At the r2SCAN level, Li₂SnS₂ in P3̄m1, #164 shows a volume of 19.6 Å³ per atom.

According to r2SCAN+rVV10, Ba₂BiGeO₆ in Fm3̄m, #225 has a formation energy of -2.25 eV per atom.